{"compound": "amorphous Ga2O3", "system": "Ga atom (neighbours O at 1.87, 1.87 and 1.87 Å; H at 1.64 Å; nearest metal Ga at 3.09 Å; 1.64 Å from the defect) at an O vacancy holding one H (charge 0; as H on metal; the missing O was bonded to 3 Ga; nearest metals Ga at 1.8 Å, Ga at 2.2 Å, Ga at 2.2 Å, Ga at 3.0 Å and Ga at 3.2 Å)", "method": "HSE06 on r²SCAN geometries", "remark": "not checked against measurements; a learned potential made the glass; this method's Ga and In couplings were 30 to 70% too small in two measured radicals; the isotropic part lacks core polarization; this form is never the stable one in HSE06", "isotropic ⁶⁹Ga hyperfine interaction A_iso [MHz]": 1232, "⁶⁹Ga principal hyperfine coupling (smallest in magnitude) [MHz]": 1198, "principal ⁶⁹Ga HFCC (middle in magnitude) [MHz]": 1199, "⁶⁹Ga hyperfine coupling Azz (largest-magnitude principal value) [MHz]": 1298}